Calculated properties

When Y2InAs in Cmcm, no. 63 is calculated with r2SCAN meta-GGA, the energy of formation is -1.18 eV per atom.